Crystal & Symmetry & System & Theory & Remark & Result \\
\hline
GeSi3 & P3m1 & -1.2% biaxial strain in the (0001) plane & RPBE & - & V/N 21.2 Å³ per atom \\
YInN$_2$ & #129 & - & HSE06@PBE & - & calculated min. direct gap 1.861 eV \\
MoNiSi & #216 & - & LDA & - & net spin moment 0.00 μB/atom \\
PbCd$_4$S$_4$Se & #119 & (100) biaxial strain, ε = -1.5% & LDA & doubtful & hole eff. mass (directional harmonic avg.) 1.372 mₑ \\